Computed values

PBEsol on r²SCAN geometries run on an extra Au atom in amorphous WN, relaxed from the largest voids, mean over sites (remark: the same calculation in r2SCAN missed its lab check; a learned potential made the glass; an estimate, as the glass settled further at some sites; some hops end in hardly any well; single hops understate the barrier to diffusion) finished: solution energy at the easiest hop's saddle against bulk Au = 2.78 eV
RPBE on r²SCAN geometries run on an extra Mg atom in amorphous W2C, relaxed from the largest voids, mean over sites (remark: the same calculation in r2SCAN missed its lab check; a learned potential made the glass; an estimate, as the glass settled further at some sites; single hops understate the barrier to diffusion) finished: solution energy at the easiest hop's saddle against bulk Mg = 3.81 eV
RPBE on r²SCAN geometries run on an extra La atom in amorphous Ni50Zr50, relaxed from the largest voids, mean over sites (remark: not checked against measurements; a learned potential made the glass; some hops end in hardly any well; other atoms move most in some hops) finished: solution energy at the easiest hop's saddle against bulk La = 2.45 eV
RPBE on r²SCAN geometries run on interstitially incorporated Ga in amorphous Ni55W45, relaxed from the largest voids, mean over sites (remark: not checked against measurements; a learned potential made the glass; other atoms move most in some hops) finished: solution energy at the easiest hop's saddle against bulk Ga = 1.80 eV
PBEsol on r²SCAN geometries run on interstitially incorporated Pd in amorphous W4N, relaxed from the largest voids, mean over sites (remark: the same calculation in r2SCAN missed its lab check; a learned potential made the glass; some hops end in hardly any well; an estimate, as the glass settled further at some sites; single hops understate the barrier to diffusion) finished: solution energy at the easiest hop's saddle against bulk Pd = 2.63 eV
DFT (r2SCAN) run on interstitially incorporated Pt in amorphous Ni55W45, relaxed from the largest voids, mean over sites (remark: not checked against measurements; a learned potential made the glass; other atoms move most in some hops) finished: solution energy at the easiest hop's saddle against bulk Pt = 1.59 eV
RPBE on r²SCAN geometries run on interstitially incorporated Ru in amorphous Ru50Ti50, relaxed from the largest voids, mean over sites (remark: not checked against measurements; a learned potential made the glass; the glass settled further at some sites; some hops end in hardly any well) finished: solution energy at the easiest hop's saddle against bulk Ru = 0.84 eV
DFT (r2SCAN) run on interstitially incorporated Cu in amorphous Ta4N5, relaxed from the largest voids, mean over sites (remark: this method missed its lab check; a learned potential made the glass; the glass settled further at some sites; an estimate, as the glass settled further at some sites; single hops understate the barrier to diffusion) finished: solution energy at the easiest hop's saddle against bulk Cu = 2.20 eV